DFT results

- tetragonal CsK2TeF [P4/mmm]: r2SCAN+rVV10 valence-band separation E_v1 − E_v2 0.00 eV
- Hf2Al3Ge2 [C2/m]: r2SCAN meta-GGA D(E_F) 0.37 per eV per atom